Crystal & Theory & Remark & Result \\
\hline
Ga (001)/LaCd (110) stack & r²SCAN+rVV10 & - & work of separation 1.98 J/m²; shortest distance across 2.70 Å; contact potential 0.988 eV \\
Au (111)/Rb2Se (111) stack & r²SCAN+rVV10 & this method failed a lab check: work of separation & work of separation 0.458 J/m² \\
PdSi (011)/WC (10-10) stack & r²SCAN+rVV10 & - & work of separation 2.65 J/m²; shortest distance across 1.83 Å; contact potential -0.701 eV \\
MgO (100)/SrAgP (10-10) stack & r²SCAN+rVV10 & - & work of separation 0.487 J/m²; shortest distance across 2.35 Å; interface dipole -0.702 eV \\
tetragonal BaTiO3 (110)/B (11-20) stack, coincidence cell 2 & r²SCAN+rVV10 & - & work of separation 2.14 J/m²; shortest distance across 1.41 Å; interface dipole -1.03 eV \\
R-3m MoB2(10-14) on Fm-3m Cu(100), fit 3 & r²SCAN+rVV10 & - & work of separation 3.15 J/m²; shortest distance across 2.03 Å; contact potential 0.141 eV \\
P-3m1 PtSe2(0001) on R-3m AgInO2(01-12) & r²SCAN+rVV10 & this method failed a lab check: work of separation & work of separation 0.587 J/m² \\
PbS (110)/Ca3PN (110) stack, coincidence cell 2 & r²SCAN+rVV10 & - & work of separation 1.36 J/m²; shortest distance across 2.24 Å; interface dipole 1.79 eV \\
R-3m BaNiF6(11-20) on P21/c HfO2(11-1) & r²SCAN+rVV10 & - & work of separation 0.815 J/m²; shortest distance across 2.20 Å; interface dipole 0.0274 eV \\
P6/mmm YGa2(10-11) on Pm-3m ScPt3(110) & r²SCAN+rVV10 & - & work of separation 4.04 J/m²; shortest distance across 2.41 Å; contact potential -0.696 eV \\
PdCoO2 (0001)/In (110) stack, coincidence cell 2 & r²SCAN+rVV10 & - & work of separation 3.66 J/m²; shortest distance across 2.55 Å; contact potential 0.492 eV \\
Pb (100)/RbCaF3 (100) stack & r²SCAN+rVV10 & this method failed a lab check: work of separation & work of separation 0.272 J/m² \\